Computed values

## Co1 O3 Tb1 [Pnma]
r2SCAN+U results
remark: 4f levels left out
energy above the hull (EAH): 0.0 meV atom⁻¹
ρ_calc: 8.57 g/cm3

## C15 TiCo2 [Fd-3m], at 300 K
DFT-r2SCAN results
percentage ratio of third-order to harmonic forces under classical thermal sampling: 13
percent 4-phonon contribution to τ⁻¹ of heat-carrying phonons: 8
Wigner coherence term as a percentage of total κL: 3